According to PBEsol, TiMnIrZn (F$\bar{4}$3m) (remark: without LO-TO splitting) has a top optical phonon of 261 cm⁻¹.